Task: estimate the r²SCAN+SOC result for hole transport in SnPtCa2O6 in No. 14.
Answer: maximum S²σ/τ at 300 K for abs(S) ≥ 100 μV/K 6.4 ×10¹⁰ W/(m K² s)

Q: What does HSE06+SOC give for hole transport in BiSr4NTe in No. 107?
A: The highest power factor normalised by the relaxation time at 300 K is 3.8 ×10¹⁰ W/(m K² s), the highest power factor normalised by the relaxation time at 600 K is 12 ×10¹⁰ W/(m K² s) and the highest power factor normalised by the relaxation time at 900 K is 22 ×10¹⁰ W/(m K² s).

Q: What does r²SCAN+SOC give for mobile electrons in rutile SnO2?
A: The highest power factor normalised by the relaxation time at 300 K is 1.9 ×10¹⁰ W/(m K² s), the highest power factor normalised by the relaxation time at 600 K is 5.4 ×10¹⁰ W/(m K² s) and the highest power factor normalised by the relaxation time at 900 K is 9.7 ×10¹⁰ W/(m K² s).

Q: What does HSE06+SOC give for hole transport in WBa3O6 in No. 12?
A: The highest power factor normalised by the relaxation time at 300 K is 6.2 ×10¹⁰ W/(m K² s), the highest power factor normalised by the relaxation time at 600 K is 18 ×10¹⁰ W/(m K² s) and the highest power factor normalised by the relaxation time at 900 K is 26 ×10¹⁰ W/(m K² s).